Relaxed structures from a DFT study of O on Sb's site at the Al core of the 90° Shockley partial in AlSb (F-43m)

They can include metastable forms and reference structures, such as a clean host or a free molecule. Learned potentials proposed many of the starting structures, and made any amorphous part.

The defect in the dipole's cell (Al288OSb287, charge +1), relaxed in r2SCAN:
576
Lattice="21.3824 -21.4636 0.0156 23.9224 21.4636 -0.0279 0 0 17.4789" pbc="T T T"
Al 24.763 -17.414 0.019
Sb 17.077 -14.744 0.013
Sb 24.639 -14.74 0.009
Al 19.605 -13.846 0.015
Al 27.113 -13.776 0.017
Sb 11.965 -11.189 0.029
Sb 19.567 -11.165 0.011
Sb 27.09 -11.12 0.008
Al 22.094 -10.272 0.008
Sb 22.129 -7.594 0.008
Sb 29.63 -7.606 -0.001
Al 32.144 -6.75 0.021
Al 24.653 -6.693 0.005
Sb 32.205 -4.073 0.022
Sb 24.781 -4.013 0.003
Al 4.232 -3.078 0.045
Al 19.787 -3.123 -0.002
Al 27.31 -3.112 -0.005
Sb 23.009 3.125 -0.005
Sb 38.599 3.086 0.015
Al 25.55 4.035 -0.004
Al 41.124 4.04 -0.007
Al 18.078 4.057 0
Sb 33.328 6.643 0.038
Sb 18.179 6.717 0.004
Sb 25.678 6.71 0
Al 20.685 7.607 -0.001
Al 28.216 7.59 0.007
Al 35.875 7.565 0.006
Sb 20.728 10.279 0.004
Sb 28.261 10.273 0.005
Al 15.719 11.114 0.027
Al 30.796 11.148 0.019
Al 23.233 11.192 -0.003
Sb 30.775 13.836 0.013
Sb 23.213 13.873 -0.008
Al 18.195 14.67 -0.009
Al 25.725 14.779 -0.004
Sb 25.639 17.463 -0.023
Al 20.569 18.315 -0.019
Al 9.396 -6.784 0.052
Sb 9.338 -4.101 0.133
Al 33.303 3.939 0.091
Sb 15.703 13.775 0.073
Al 34.729 -3.279 0.215
Al 14.965 0.628 0.271
Sb 35.266 -0.668 0.738
Al 12.561 0.619 1.382
Sb 37.916 -0.669 1.932
Sb 13.314 -3.889 2.023
Al 13.27 -6.601 2.119
Sb 31.347 -0.501 2.129
Al 26.459 0.466 2.107
Al 42.865 0.479 2.128
Sb 11.897 3.158 2.053
Al 7.032 4.074 2.132
Al 14.351 4.132 2.145
Al 9.469 7.634 2.118
Sb 24.036 21.022 2.116
Sb 18.505 -18.324 2.19
Al 21.017 -17.42 2.196
Sb 20.88 -14.746 2.193
Sb 28.359 -14.725 2.162
Al 15.759 -13.89 2.199
Al 23.389 -13.845 2.193
Sb 15.754 -11.185 2.192
Sb 23.347 -11.17 2.19
Sb 30.829 -11.178 2.164
Al 33.35 -10.362 2.18
Al 10.703 -10.269 2.227
Al 18.295 -10.276 2.197
Al 25.852 -10.259 2.197
Sb 33.345 -7.713 2.186
Sb 10.731 -7.56 2.239
Sb 18.334 -7.586 2.202
Sb 25.884 -7.589 2.191
Al 20.878 -6.697 2.194
Al 28.4 -6.716 2.182
Sb 5.495 -4.012 2.23
Sb 21.007 -4.016 2.198
Sb 28.499 -4.039 2.18
Al 38.275 -3.312 2.19
Al 31.012 -3.177 2.202
Al 15.959 -3.061 2.156
Al 23.552 -3.108 2.184
Sb 16.471 -0.43 2.219
Sb 23.892 -0.44 2.163
Sb 7.681 -0.32 2.181
Al 18.985 0.447 2.201
Sb 4.582 3.109 2.194
Sb 19.267 3.116 2.183
Sb 26.825 3.129 2.17
Al 37.19 3.889 2.197
Al 21.782 4.025 2.183
Al 29.408 3.994 2.181
Sb 37.139 6.608 2.184
Sb 21.912 6.699 2.184
Sb 29.5 6.683 2.186
Sb 14.436 6.776 2.18
Al 32.058 7.55 2.233
Al 16.95 7.598 2.189
Al 24.428 7.609 2.185
Sb 16.975 10.256 2.207
Sb 24.479 10.289 2.185
Sb 32.093 10.258 2.206
Al 19.472 11.158 2.189
Al 27.001 11.185 2.188
Sb 19.445 13.828 2.188
Sb 26.983 13.868 2.184
Al 21.938 14.746 2.178
Al 29.507 14.768 2.199
Sb 21.835 17.423 2.164
Al 24.326 18.343 2.159
Al 35.84 -6.863 2.299
Al 7.981 -3.001 2.257
Al 5.095 0.455 2.275
Sb 34.54 3.034 2.326
Sb 35.809 -4.21 2.427
Al 33.798 0.453 2.659
Sb 12.737 -0.406 3.929
Al 38.945 0.453 4.229
Sb 14.509 -7.518 4.344
Al 12.151 -2.999 4.267
Sb 27.582 -0.451 4.332
Sb 41.545 -0.457 4.258
Al 30.094 0.459 4.258
Sb 15.527 3.113 4.311
Sb 8.214 3.26 4.345
Al 41.118 4.027 4.341
Al 10.71 4.12 4.263
Sb 10.712 6.775 4.29
Al 20.572 18.335 4.342
Sb 22.253 -18.335 4.388
Al 24.745 -17.422 4.393
Sb 17.075 -14.758 4.376
Sb 24.628 -14.754 4.379
Al 19.604 -13.858 4.376
Al 27.129 -13.867 4.369
Sb 11.968 -11.201 4.404
Sb 19.57 -11.177 4.374
Sb 27.08 -11.198 4.369
Al 22.094 -10.279 4.374
Al 29.583 -10.324 4.355
Al 14.491 -10.232 4.368
Sb 29.58 -7.67 4.365
Sb 22.132 -7.602 4.372
Al 32.102 -6.895 4.372
Al 17.073 -6.654 4.383
Al 24.651 -6.693 4.372
Al 9.445 -6.536 4.393
Sb 32.101 -4.259 4.362
Sb 39.506 -4.102 4.402
Sb 17.16 -3.965 4.389
Sb 24.776 -4.018 4.366
Sb 9.468 -3.793 4.389
Al 4.145 -3.137 4.399
Al 19.751 -3.103 4.377
Al 27.301 -3.124 4.362
Sb 3.782 -0.471 4.392
Sb 20.111 -0.44 4.437
Al 15.236 0.432 4.403
Al 1.265 0.464 4.361
Al 22.677 0.459 4.38
Sb 23.022 3.125 4.364
Sb 30.662 3.091 4.394
Sb 38.576 3.108 4.36
Al 18.033 4.007 4.363
Al 25.564 4.031 4.357
Sb 33.323 6.632 4.446
Sb 18.157 6.679 4.373
Sb 25.693 6.713 4.363
Al 35.876 7.55 4.381
Al 13.208 7.638 4.362
Al 20.664 7.579 4.368
Al 28.232 7.608 4.366
Sb 13.21 10.287 4.37
Sb 20.709 10.251 4.369
Sb 28.289 10.299 4.367
Al 15.73 11.105 4.4
Al 23.212 11.166 4.37
Al 30.827 11.21 4.379
Sb 15.724 13.755 4.444
Sb 23.182 13.842 4.365
Sb 30.842 13.919 4.371
Al 18.198 14.691 4.383
Al 25.689 14.742 4.366
Sb 25.568 17.416 4.355
Al 33.291 3.925 4.513
Al 34.523 -3.308 4.605
Al 8.799 0.67 4.605
Sb 34.02 -0.686 5.145
Al 11.134 0.654 5.757
Sb 31.358 -0.671 6.31
Sb 11.884 3.16 6.426
Sb 15.775 -11.154 6.547
Sb 30.833 -11.179 6.539
Al 13.256 -6.596 6.547
Sb 21.018 -4.02 6.548
Sb 13.303 -3.888 6.537
Al 30.966 -3.304 6.536
Sb 37.943 -0.509 6.475
Al 26.436 0.483 6.538
Al 42.793 0.461 6.472
Al 14.38 4.035 6.509
Al 21.775 4.012 6.547
Sb 14.425 6.702 6.53
Al 9.476 7.626 6.491
Al 24.428 7.596 6.549
Sb 26.971 13.85 6.546
Al 21.927 14.742 6.549
Al 29.492 14.752 6.547
Sb 21.814 17.42 6.537
Al 24.301 18.335 6.539
Sb 23.968 21.011 6.515
Sb 18.465 -18.336 6.562
Al 20.981 -17.429 6.568
Sb 20.863 -14.754 6.567
Sb 28.362 -14.725 6.57
Al 23.377 -13.858 6.565
Al 15.805 -13.845 6.563
Sb 23.335 -11.184 6.561
Al 18.314 -10.268 6.558
Al 25.846 -10.289 6.551
Al 33.344 -10.331 6.571
Al 10.693 -10.237 6.575
Sb 33.343 -7.68 6.582
Sb 18.35 -7.586 6.551
Sb 25.866 -7.619 6.555
Sb 10.704 -7.517 6.573
Al 35.851 -6.85 6.638
Al 28.381 -6.758 6.553
Al 20.89 -6.696 6.555
Sb 28.45 -4.092 6.554
Sb 5.476 -4.036 6.562
Al 38.245 -3.193 6.567
Al 23.56 -3.109 6.551
Al 7.977 -3.049 6.567
Al 15.917 -3.033 6.597
Sb 23.903 -0.444 6.561
Al 4.903 0.45 6.611
Al 18.802 0.453 6.617
Sb 4.588 3.123 6.561
Sb 19.25 3.109 6.552
Sb 26.805 3.144 6.553
Al 29.372 4.028 6.552
Al 37.292 4.006 6.584
Al 7.055 4.075 6.574
Sb 21.909 6.691 6.552
Sb 29.487 6.709 6.56
Sb 37.202 6.69 6.561
Al 16.932 7.574 6.56
Al 32.041 7.587 6.599
Sb 16.964 10.237 6.583
Sb 24.476 10.275 6.552
Sb 32.086 10.286 6.571
Al 19.466 11.131 6.556
Al 26.998 11.169 6.552
Sb 19.447 13.796 6.555
Sb 35.827 -4.197 6.716
Sb 7.396 -0.424 6.656
Sb 34.75 3.079 6.701
Sb 16.188 -0.362 6.761
Al 35.501 0.496 7.018
Sb 11.108 -0.431 8.285
Al 11.792 -3.019 8.624
Al 39.19 0.442 8.619
Al 30.351 0.456 8.611
Al 10.727 4.107 8.621
Sb 24.633 -14.751 8.748
Al 27.122 -13.817 8.739
Sb 19.567 -11.168 8.749
Sb 27.094 -11.152 8.738
Al 14.501 -10.263 8.737
Al 22.093 -10.273 8.746
Al 29.607 -10.284 8.726
Sb 14.541 -7.567 8.706
Sb 22.128 -7.593 8.745
Sb 29.63 -7.615 8.739
Al 17.097 -6.688 8.739
Al 24.651 -6.69 8.738
Sb 39.498 -4.129 8.728
Sb 17.221 -4.011 8.729
Sb 24.779 -4.011 8.738
Al 4.174 -3.124 8.748
Al 19.786 -3.121 8.739
Al 27.309 -3.111 8.732
Sb 20.122 -0.457 8.747
Sb 41.707 -0.464 8.713
Sb 27.753 -0.449 8.657
Al 22.659 0.463 8.728
Sb 8.286 3.119 8.741
Sb 23.008 3.126 8.738
Sb 30.694 3.113 8.71
Sb 15.61 3.257 8.73
Al 25.549 4.036 8.738
Al 41.123 4.036 8.739
Al 18.105 4.078 8.74
Sb 18.191 6.732 8.746
Sb 25.679 6.711 8.741
Sb 10.705 6.759 8.672
Al 13.213 7.602 8.711
Al 20.693 7.612 8.74
Al 28.217 7.594 8.748
Al 35.874 7.569 8.74
Sb 13.215 10.253 8.724
Sb 20.725 10.279 8.746
Sb 28.264 10.277 8.743
Al 23.228 11.182 8.737
Sb 23.194 13.859 8.735
Sb 30.775 13.853 8.738
Al 18.197 14.672 8.733
Al 25.702 14.755 8.731
Sb 25.589 17.431 8.724
Al 20.571 18.316 8.731
Sb 22.244 -18.339 8.751
Al 24.736 -17.426 8.751
Sb 17.077 -14.747 8.754
Al 19.606 -13.849 8.756
Sb 11.964 -11.183 8.756
Al 32.143 -6.756 8.761
Al 9.366 -6.662 8.76
Sb 32.208 -4.078 8.761
Sb 9.274 -3.977 8.77
Sb 3.792 -0.461 8.839
Al 1.246 0.456 8.769
Sb 38.601 3.08 8.76
Al 33.305 3.94 8.829
Sb 33.328 6.644 8.776
Al 15.721 11.119 8.767
Al 30.798 11.166 8.757
Sb 15.704 13.779 8.814
Al 8.643 0.435 8.887
Al 34.731 -3.282 8.954
Al 15.061 0.67 9.052
Sb 35.27 -0.67 9.475
Al 12.685 0.682 10.115
Sb 37.915 -0.67 10.678
Sb 13.328 -3.886 10.752
Al 26.46 0.467 10.846
Sb 11.92 3.189 10.786
Sb 18.505 -18.324 10.943
Al 21.018 -17.421 10.946
Sb 20.88 -14.747 10.937
Sb 28.358 -14.722 10.911
Al 15.759 -13.889 10.938
Al 23.39 -13.847 10.932
Sb 15.754 -11.186 10.929
Sb 23.347 -11.172 10.926
Sb 30.831 -11.183 10.907
Al 33.35 -10.364 10.922
Al 10.701 -10.258 10.947
Al 18.295 -10.278 10.935
Al 25.851 -10.256 10.917
Sb 33.345 -7.715 10.927
Sb 18.335 -7.588 10.938
Sb 25.883 -7.588 10.92
Sb 10.728 -7.544 10.917
Al 20.879 -6.698 10.932
Al 28.4 -6.716 10.917
Al 13.274 -6.595 10.859
Sb 5.494 -4.008 10.938
Sb 21.008 -4.017 10.936
Sb 28.498 -4.039 10.916
Al 38.275 -3.313 10.935
Al 31.012 -3.178 10.938
Al 15.971 -3.068 10.897
Al 23.553 -3.108 10.921
Sb 31.347 -0.502 10.865
Sb 23.894 -0.441 10.905
Al 42.867 0.479 10.925
Sb 4.588 3.107 10.913
Sb 19.269 3.116 10.929
Sb 26.825 3.13 10.911
Al 37.19 3.889 10.937
Al 21.783 4.025 10.928
Al 29.408 3.996 10.921
Al 7.036 4.079 10.888
Al 14.366 4.161 10.884
Sb 37.139 6.609 10.919
Sb 21.914 6.699 10.927
Sb 29.5 6.685 10.925
Sb 14.444 6.798 10.921
Al 9.47 7.627 10.859
Al 16.958 7.61 10.931
Al 24.429 7.61 10.927
Sb 16.979 10.265 10.948
Sb 24.48 10.29 10.926
Sb 32.093 10.262 10.94
Al 19.476 11.163 10.931
Al 27.002 11.186 10.926
Sb 19.448 13.833 10.933
Sb 26.984 13.87 10.92
Al 21.94 14.749 10.924
Al 29.506 14.772 10.92
Sb 21.836 17.425 10.916
Al 24.327 18.346 10.916
Al 35.84 -6.864 11.041
Al 7.985 -3.009 10.973
Sb 16.472 -0.441 11.021
Al 18.984 0.445 10.971
Al 5.113 0.453 10.989
Al 32.059 7.552 10.971
Sb 24.037 21.024 10.974
Sb 34.54 3.033 11.064
Sb 35.808 -4.211 11.169
Sb 7.694 -0.346 11.327
Al 33.798 0.452 11.393
Sb 12.574 -0.347 12.68
Sb 9.544 -3.874 13.043
Al 12.206 -2.983 13.001
Sb 41.525 -0.459 13.024
Al 30.095 0.458 12.994
Al 38.931 0.457 12.977
Sb 15.516 3.114 13.05
Al 10.695 4.073 13.006
Sb 10.698 6.739 13.032
Sb 22.283 -18.328 13.134
Al 24.776 -17.42 13.123
Sb 17.074 -14.754 13.117
Sb 24.636 -14.75 13.117
Al 19.604 -13.855 13.116
Al 27.118 -13.818 13.088
Sb 11.967 -11.2 13.126
Sb 19.57 -11.176 13.113
Sb 27.074 -11.161 13.099
Al 22.096 -10.28 13.111
Al 29.586 -10.316 13.092
Al 14.492 -10.236 13.105
Sb 29.581 -7.663 13.103
Sb 22.133 -7.603 13.109
Sb 14.512 -7.523 13.079
Al 32.103 -6.891 13.111
Al 17.078 -6.661 13.123
Al 24.653 -6.694 13.106
Al 9.472 -6.628 13.113
Sb 32.099 -4.256 13.101
Sb 39.506 -4.105 13.147
Sb 17.169 -3.974 13.129
Sb 24.778 -4.02 13.102
Al 4.207 -3.075 13.105
Al 19.758 -3.107 13.119
Al 27.301 -3.125 13.098
Sb 27.585 -0.452 13.068
Al 22.688 0.458 13.127
Sb 23.024 3.125 13.109
Sb 30.662 3.091 13.132
Sb 38.575 3.114 13.102
Sb 8.175 3.243 13.126
Al 18.027 4.005 13.104
Al 25.565 4.032 13.099
Al 41.118 4.032 13.086
Sb 18.156 6.68 13.115
Sb 25.694 6.715 13.105
Al 13.194 7.623 13.103
Al 20.665 7.584 13.109
Al 28.233 7.607 13.107
Al 35.876 7.551 13.113
Sb 13.204 10.276 13.112
Sb 20.718 10.259 13.111
Sb 28.29 10.3 13.106
Al 15.725 11.098 13.141
Al 23.223 11.181 13.11
Al 30.828 11.2 13.118
Sb 23.205 13.862 13.108
Sb 30.844 13.912 13.097
Al 18.196 14.688 13.127
Al 25.716 14.772 13.102
Sb 25.623 17.455 13.101
Al 20.57 18.336 13.09
Sb 20.125 -0.444 13.191
Al 15.135 0.442 13.153
Al 1.404 0.485 13.17
Sb 33.323 6.632 13.182
Sb 15.721 13.75 13.186
Al 34.521 -3.305 13.345
Sb 4.013 -0.392 13.263
Al 33.29 3.926 13.25
Sb 34.015 -0.684 13.882
Al 8.416 0.676 13.937
Al 10.971 0.619 14.602
Sb 31.355 -0.67 15.048
Sb 37.921 -0.51 15.212
Al 42.813 0.472 15.207
Sb 11.858 3.115 15.175
Al 14.357 4.014 15.248
Al 9.498 7.652 15.229
Sb 18.481 -18.327 15.301
Al 21.001 -17.422 15.306
Sb 20.867 -14.748 15.306
Sb 28.358 -14.592 15.303
Al 23.382 -13.855 15.302
Al 15.803 -13.843 15.302
Sb 15.775 -11.154 15.286
Sb 23.336 -11.18 15.3
Sb 30.845 -11.158 15.277
Al 10.704 -10.27 15.313
Al 18.314 -10.269 15.298
Al 25.842 -10.276 15.291
Al 33.353 -10.318 15.312
Sb 33.346 -7.67 15.322
Sb 10.723 -7.557 15.313
Sb 18.353 -7.589 15.292
Sb 25.864 -7.609 15.295
Al 28.38 -6.754 15.292
Al 20.893 -6.7 15.295
Al 13.268 -6.608 15.286
Sb 28.448 -4.089 15.293
Sb 5.527 -3.968 15.301
Sb 21.022 -4.025 15.29
Sb 13.318 -3.894 15.274
Al 8.168 -3.672 15.293
Al 30.964 -3.302 15.275
Al 38.239 -3.192 15.306
Al 23.565 -3.115 15.291
Al 15.931 -3.037 15.335
Sb 23.918 -0.45 15.301
Al 26.446 0.48 15.277
Sb 19.244 3.109 15.293
Sb 26.808 3.142 15.293
Sb 4.645 3.173 15.303
Al 21.773 4.016 15.287
Al 29.374 4.025 15.291
Al 37.287 4.011 15.323
Al 7.056 4.247 15.293
Sb 14.411 6.685 15.271
Sb 21.912 6.697 15.292
Sb 29.488 6.706 15.299
Sb 37.198 6.696 15.298
Al 16.92 7.565 15.299
Al 24.433 7.607 15.289
Al 32.041 7.58 15.339
Sb 16.963 10.23 15.323
Sb 24.49 10.292 15.292
Sb 32.087 10.279 15.31
Al 19.466 11.13 15.296
Al 27.016 11.189 15.292
Sb 19.455 13.798 15.295
Sb 27.002 13.885 15.286
Al 21.937 14.75 15.288
Al 29.539 14.762 15.289
Sb 21.837 17.43 15.275
Al 24.329 18.352 15.278
Sb 24.004 21.026 15.253
Al 35.853 -6.847 15.378
Al 18.79 0.454 15.351
Al 5.438 0.589 15.38
Sb 34.746 3.083 15.44
Sb 35.823 -4.195 15.456
Sb 16.16 -0.363 15.481
O 7.271 0.336 15.451
Al 35.486 0.498 15.76
Sb 10.898 -0.493 17.037
Al 8.308 0.485 17.058
Al 39.176 0.446 17.344
Sb 14.544 -7.572 17.449
Al 11.806 -3.04 17.356
Sb 27.757 -0.451 17.4
Sb 41.687 -0.467 17.422
Al 1.373 0.48 17.439
Al 30.353 0.454 17.353
Sb 8.248 3.165 17.409
Al 10.721 4.091 17.361
Sb 10.697 6.748 17.413
Sb 22.272 -18.329 17.483
Al 14.502 -10.267 17.478
Al 29.61 -10.273 17.464
Al 17.099 -6.688 17.479
Sb 39.497 -4.131 17.462
Sb 17.22 -4.011 17.474
Sb 20.13 -0.46 17.468
Sb 4.004 -0.396 17.459
Al 22.665 0.461 17.458
Sb 30.694 3.111 17.45
Sb 15.577 3.217 17.466
Al 13.206 7.593 17.454
Sb 13.214 10.246 17.463
